Compound & Space group & System & Functional & Remark & Result \\
\hline
Hf$_{2}$TiS$_{4}$Se$_{2}$ & P3m1, No. 156 & - & AK13 & - & hole mass (harmonic mean over directions) 0.408 m_e \\
Ag$_{2}$GeS$_{3}$ & Cmc2$_{1}$, No. 36 & (100) plane strained biaxially by +1.6% & PBEsol & doubtful: the gap is so narrow that the bands may be inverted & hole mass (harmonic mean over directions) 0.919 m_e \\
InGaO3 & P61 & -1% uniaxial strain along [0001] & r2SCAN & doubtful & hole mass (harmonic mean over directions) 5.679 m_e \\
AgAuZnSiS$_{4}$ & I$\bar{4}$, No. 82 & (001) plane strained biaxially by -1% & r2SCAN & - & hole mass (harmonic mean over directions) 0.996 m_e; energy relative to the unstrained cell 1.026 meV/atom; mean in-plane stress, positive in tension -0.762 GPa \\
Pb$_{2}$CdBeTe$_{4}$ & P3m1, No. 156 & - & r²SCAN+rVV10 & - & hole mass (harmonic mean over directions) 0.502 m_e \\
potassium tantalate (KTaO$_{3}$) & Pm$\bar{3}$m, No. 221 & (110) plane strained biaxially by -1% & LMBJ & doubtful & hole mass (harmonic mean over directions) 1.721 m_e \\
AgAlO2 & P63/mmc & +3.6% shear strain between [11-20] and [1-100] & r2SCAN & doubtful: two programs disagree under PBEsol & hole mass (harmonic mean over directions) 2.203 m_e \\
C$_{3}$H$_{9}$ClSi & P2$_{1}$/m, No. 11 & (100) plane strained biaxially by +1% & rVV10 & doubtful & hole mass (harmonic mean over directions) 1.962 m_e \\
La$_{2}$PbTiO$_{6}$ & R3, No. 146 & - & r2SCAN & doubtful & hole mass (harmonic mean over directions) 1.700 m_e \\
Zn$_{3}$STe$_{2}$ & P3m1, No. 156 & -0.5% [1$\bar{1}$00] uniaxial strain & r2SCAN & - & hole mass (harmonic mean over directions) 0.327 m_e \\
SnGe$_{2}$SiO$_{8}$ & Cmmm, No. 65 & -0.8% [010] uniaxial strain & r2SCAN & - & hole mass (harmonic mean over directions) 1.397 m_e; energy relative to the unstrained cell 0.969 meV/atom; uniaxial stress, positive in tension -3.781 GPa \\
BaAs$_{2}$Cl$_{8}$ & C2/m, No. 12 & - & r²SCAN+D3(BJ) & doubtful & hole mass (harmonic mean over directions) 2.207 m_e \\
KTlBr2 & R-3m & - & LDA & - & hole mass (harmonic mean over directions) 0.825 m_e; shear modulus (Hill average) 8.71 GPa; Young's modulus (Hill average) 23.28 GPa; elastic constant C11 34.86 GPa; elastic constant C12 13.52 GPa \\
C$_{18}$H$_{15}$NO$_{2}$ & P2$_{1}$, No. 4 & pressurized to 1.5 GPa & r²SCAN+D3(BJ) & - & hole mass (harmonic mean over directions) 4.801 m_e \\
Ga$_{7}$N$_{2}$P$_{5}$ & I$\bar{4}$m2, No. 119 & ε = +2.25% along [001], all other strain components zero & PBEsol & doubtful: the gap is so narrow that the bands may be inverted & hole mass (harmonic mean over directions) 0.124 m_e \\
Mg$_{2}$Zn$_{3}$S$_{2}$Se$_{3}$ & Imm2, No. 44 & (010) plane strained biaxially by +2% & r2SCAN & - & hole mass (harmonic mean over directions) 0.487 m_e; energy relative to the unstrained cell 6.490 meV/atom; mean in-plane stress, positive in tension 2.262 GPa \\